Computed values

formula, space group, system, method, result
beta-CuPd, -, +1.5% biaxial strain parallel to (110), r²SCAN, mean Fermi velocity ⟨vF⟩ 4.348 10⁵ m/s; direction-averaged Drude plasma frequency 5.882 eV; directionally averaged resistivity–mean free path product 10.08 10⁻¹⁶ Ω m²; strain-induced change in total energy 4.925 meV per atom; average in-plane stress (tensile positive) 3.862 GPa
L12 YAl3, Pm-3m, -, GGA-PBEsol, mean Fermi velocity ⟨vF⟩ 7.886 10⁵ m/s; shear modulus (VRH average) 65.41 GPa; Young's modulus E in the Hill approximation 154.6 GPa; elastic tensor component C11 164.5 GPa; elastic tensor component C12 39.13 GPa; elastic tensor component C44 67.28 GPa
L10 CuNi, -, -, GGA-PBEsol, "mean Fermi velocity ⟨vF⟩ 2.811 10⁵ m/s; direction-averaged Drude plasma frequency 5.848 eV; bare in-plane plasma frequency ωp,ab 6.101 eV; intraband plasma energy for polarisation parallel to the c axis 5.306 eV; directionally averaged resistivity–mean free path product 6.521 10⁻¹⁶ Ω m²; ab-plane ρ × λ 5.816 10⁻¹⁶ Ω m²"
cubic ReO3, Pm-3m, at 10 GPa, rev-vdW-DF2, mean Fermi velocity ⟨vF⟩ 8.637 10⁵ m/s